{"compound": "IrSn4", "space_group": "Ccce", "system": "(110) slab, slab thickness = 5.6 Å", "method": "PBE", "γ_surf [J m-2]": 0.50}
{"compound": "Sc5GaN6", "space_group": "C2/m", "system": "magnesium incorporated on the scandium sublattice (Mg_Sc) (site 1 of 3), site fraction 1/10", "method": "PBEsol", "a-axis length [angstrom]": 16.18, "unit-cell parameter b [angstrom]": 3.128, "unit-cell edge length c [angstrom]": 5.426, "⟨d⟩ from the doped site to its 6 NNs [angstrom]": 2.242, "change in average atomic volume [%]": -0.483}
{"compound": "KLaZrSnO6", "space_group": "I4/mmm", "method": "PBE", "formation energy from the elements [eV atom⁻¹]": -2.65}
{"compound": "Ta2NbIr", "space_group": "Fm-3m", "system": "(110) surface, 4.5 Å film", "method": "r2SCAN", "γ_surf [J m-2]": 2.52}
{"compound": "CaCdF4", "space_group": "R-3m", "method": "PET-MAD-S 1.6 (machine-learned potential)", "formation energy from the elements [eV atom⁻¹]": -3.40}
{"compound": "CdZn2O3", "space_group": "P3m1", "system": "(11-20) surface, 5.1 Å film", "method": "PBEsol+D3", "ionization potential [eV]": 5.74}
{"compound": "SrCa3Hf2Sn2O12", "space_group": "P-4", "method": "PBEsol", "formation energy from the elements [eV atom⁻¹]": -2.90}
{"compound": "ScGeBiTe4", "space_group": "R3m", "method": "LDA", "formation energy from the elements [eV atom⁻¹]": -0.52}
{"compound": "CoFe", "space_group": "P2_1/m", "system": "(010) slab, slab thickness = 9.9 Å", "method": "PBEsol", "magnetization M [μ_B/atom]": 2.22}
{"compound": "Li3Mg3Ag2", "space_group": "Amm2", "system": "In substituting for Li (site 1 of 2), 1 in 12", "method": "PBE", "DOS near E_F (about ±0.4 eV) [states/eV per atom]": 0.359}
{"compound": "Ca4PBiO", "space_group": "I4mm", "system": "neutral P interstitial, 35-atom cell", "method": "vdW-DF-cx", "remark": "doubtful: the moment doesn't fit the electron count, so bands are partly filled on this k-mesh", "net magnetic moment of the simulation cell (spin only) [Bohr magnetons]": 0.795, "largest atomic spin magnetic moment [Bohr magnetons]": 0.161}
{"compound": "wurtzite zinc sulfide", "system": "(10-10) slab, slab thickness = 13.1 Å", "method": "r2SCAN", "ionization potential [eV]": 6.22, "expt.": "ZnS (phase not stated): ionisation energy = 7.5 eV"}
{"compound": "ordered Si0.5Ge0.5C", "space_group": "P-4m2", "method": "PBEsol", "static ε_r": 10.8}
{"compound": "ordered CdS0.5Te0.5", "space_group": "R3m", "system": "neutral tellurium self-interstitial (Te_i), supercell of 28 atoms", "method": "PBEsol", "calculated largest energy gap near the Fermi level [eV]": 0.369, "calculated energy separation between the highest filled and lowest empty states [eV]": 0.369}
{"compound": "w-aluminum nitride", "system": "(10-10) slab, slab thickness = 10.8 Å", "method": "HSE06@PBE", "electron affinity (EA) [eV]": 2.68, "expt.": "AlN (P63mc): electron affinity = 1.9 eV"}
{"compound": "HfTaSe3Te", "space_group": "Pm", "system": "neutral selenium vacancy (V_Se) (site 5 of 6), supercell of 24 atoms", "method": "PBE", "DOS near E_F (about ±0.4 eV) [states/eV per atom]": 0.412}